| compound | system | functional | remark | defect formation energy at the boundary minus that of the same defect in bulk Al3Sc [eV] |
|---|---|---|---|---|
| diffusion of the pair of substitutional S and a vacancy on Al sites along the coincidence interface of Al3Sc(111) with Ta-terminated WC-type TaN(0001) | matched at 1:4 surface cells, rotated by 0°, TaN strained by -1.6% and -1.6% | r2SCAN | this method missed its lab check; an idealized interface | -0.15 |